Computed values

bixbyite indium(III) oxide, substitutional Zn on the In site, site In (C2), neutral defect, 1 unpaired spin by DFT-PBEsol (remark: its small supercell probably lowers the symmetry; sensitive to a small gap between the defect's levels) => stretching force constant between Zn and O (the 2 nearest O) 3.0 eV/Å², stretching force constant between Zn and O (the 3rd nearest O) 0.9 eV/Å², stretching force constant between Zn and O (the 4th nearest O) 0.7 eV/Å², stretching force constant between Zn and O (the 5th to 6th nearest O) -0.1 eV/Å²